Computed values

Crystal	Space group	System	Functional	Remark	Surface energy [J/m2]
Ba6PtGeBi	P-6, No. 174	(10-10) surface plane	r²SCAN	-	0.37
Fe2Ni	I4/mmm	(103) surface	r²SCAN	-	2.13
CuKO2	Cmcm, No. 63	(010) surface plane	r2SCAN+U	-	0.38
defect chalcopyrite Ga2CdTe4	-	(101) surface plane	r2SCAN+rVV10	may be polar	0.54